| Crystal | Symmetry | Method | Calcium electric field gradient (Vzz) [×10²¹ V/m²] | EFG asymmetry parameter η at the Ca site | Ca quadrupolar coupling constant CQ (absolute value) [MHz] | Highest NQR transition frequency for Ca [MHz] | Copper electric field gradient (Vzz) [×10²¹ V/m²] | EFG asymmetry parameter η at the Cu site |
|---|---|---|---|---|---|---|---|---|
| CaPtCu | Imma | r2SCAN | -0.80 | 0.67 | 0.793 | 0.162 | -6.01 | 0.79 |